DFT results

Q: What does HSE06@PBE give for a 2D slab of MoSSe (Cm, #8) (1 layer thick)?
A: The theoretical Eg^dir is 2.136 eV.

Task: estimate the PBEsol result for a neutral vacancy on the Zn sublattice (V_{Zn}) in ordered Mg₀.₈Zn₀.₂O (R3̄m, #166) (40-atom host supercell, chemical potentials taken from the elemental phases).
Answer: E_form 5.46 eV

Task: estimate the PET-MAD-S 1.6 (machine-learned potential) result for Sb₂GaAl₂As₅ (Cm, #8).
Answer: bulk modulus B0 46 GPa

Q: What does RPBE give for the (010) facet of ordered GeS₀.₅Se₀.₅ (Cm, #8) (5.8 Å thin film) (remark: doubtful: it includes the strain energy of another functional's geometry)?
A: The E_surf is 0.14 J/m².

Q: What does PBE give for a substitutional Zn impurity at the Pt site (Zn_{Pt}) (5-fold site) in MoPt₂Si₃ (Pmc2₁, #26) (1 of 8 replaced)?
A: The density of electronic states g(E) within roughly 0.4 eV on either side of the Fermi level is 0.263 states/eV per atom.

Task: estimate the PBE result for InScO₃ (C2/m, #12).
Answer: theoretical Eg^dir 3.077 eV

Task: estimate the HSE06 result for a substitutional Sb impurity at the Se site (Sb_{Se}) in a sheet of Sn₂PtS₄Se₂ (1 of 6 replaced) (remark: doubtful).
Answer: M_tot per cell 1 Bohr magnetons

Task: estimate the HSE06 result for the (010) facet of Ag₂ZnSnO₄ (C2/m, #12) (8.0 Å thin film) (remark: doubtful: the step to a band edge, which was taken from another method's bands, may not hold here).
Answer: EA 4.96 eV